First-principles data

Compound & Symmetry & Functional & Remark & Highest Γ-point phonon frequency [cm⁻¹] \\
\hline
La$_4$O$_3$Se$_3$ & P2/m & MACE-MPA-0 (machine-learned potential) & without LO-TO splitting & 352 \\